Q: What does HSE06 ΔSCF on r2SCAN+rVV10 geometries give for a C atom (in C2H3O2; bonded to 2 O and C) of reacted acetic acid (split into C2H3O2 (on Zr) and H (on O)) on hydroxylated monoclinic ZrO2(-111), with 4.5 bridging OH per nm² (coverage 0.75 per nm²) (remark: its lab check passed, but had no case like this; other products may be lower; less sure, as electrons probably drifted into a level that the hole pulls down)?
A: The core-level C 1s binding energy (from the vacuum level of the adsorbate-free surface, calibrated to one measured line) is 293.72 eV.